a-SiO2 (4.1 OH/nm²), reaction Si(OH)(OtBu)3 → C12H27O4Si* + H* (by O-H scission, and then H2O leaves to the gas; Si(OH)(OtBu)3 = tris(tert-butoxy)(hydroxy)silane) at a full inhibitor layer of (dimethylamino)trimethylsilane (bound by SiMe3(NMe2) + H* → SiC3H9* + C2H7N; 2.8 per nm²), 1.45 nm² surface unit cell, gas-phase pressure of 10 Pa; transition-state theory on HSE06-D3(BJ)//r2SCAN+rVV10 (remark: not checked against measurements; a higher saddle may lie on the way; an unconfirmed saddle; one patch of a glass that a learned potential made; the slab has a lower form; with estimated vibrations); log10 of the site-normalized net reaction rate in s⁻¹ at 150 °C, with competing channels neglected -30.6; log10 of the site-normalized net reaction rate in s⁻¹ at 250 °C, with competing channels neglected -25.4; log10 of the site-normalized net reaction rate in s⁻¹ at 350 °C, with competing channels neglected -21.9
hydroxylated monoclinic HfO2(-111), with 2.3 terminal OH and 2.3 bridging OH per nm², reaction Mo(CO)6 → Mo(CO)5* + CO, 1.31 nm² cell, gas at 10 Pa; transition-state theory on HSE06-D3(BJ)//r2SCAN+rVV10 (remark: r2SCAN+rVV10 missed its lab check on sticking probabilities; with estimated vibrations); log10 of the site-normalized net reaction rate in s⁻¹ at 150 °C, with competing channels neglected -5.1; log10 of the site-normalized net reaction rate in s⁻¹ at 250 °C, with competing channels neglected -4.2; log10 of the site-normalized net reaction rate in s⁻¹ at 350 °C, with competing channels neglected -3.6; log10 of the site-normalized net reaction rate in s⁻¹ at 450 °C, with competing channels neglected -3.1
bare TiN(100) surface, reaction [C4H10N]* + MoO2Cl2 → Cl* + [C4H10N]MoO2Cl* at a full inhibitor layer of butylamine (bound by BuNH2 → C4H10N* + ½ H2; 5.6 per nm²), less one molecule per cell,, 1.78 nm² surface unit cell, gas-phase pressure of 10 Pa; transition-state theory on rev-vdW-DF2//r2SCAN+rVV10 (remark: not checked against measurements; from a constrained structure, not a true saddle; in the adsorbed product the ligand only bridges to the surface; no saddle was found; the product can fall back, so it assumes a further step that takes 1 s; the separated products may be too high; with estimated vibrations); log10 of the site-normalized net reaction rate in s⁻¹ at 250 °C, with competing channels neglected -1.5; log10 of the site-normalized net reaction rate in s⁻¹ at 400 °C, with competing channels neglected -1.2; log10 of the site-normalized net reaction rate in s⁻¹ at 550 °C, with competing channels neglected -1.0